DFT results

Formula	Case	Method	Remark	Result
O vacancy with Mg in place of Hf beside it near the interface of amorphous HfO2 on amorphous InGaZnO4	0.0 angstroms inside the HfO2 (amorphous) from interface 1	HSE06	one site in one model	net spin moment (charge state -2) 0.00 μB
aqueous equilibrium [HfCl(H2O)7]³⁺ + Cl⁻ ⇌ [HfCl2(H2O)5]²⁺ + 2 H2O	-	ωB97M-V/SMD//B3LYP-D4 with 12 explicit outer waters	this method missed its lab check; the method's mean absolute error on like measurements is 1.8 log units	log10 of the binding constant at 25 °C 0.6; standard Gibbs energy of reaction at 25 °C -3.6 kJ/mol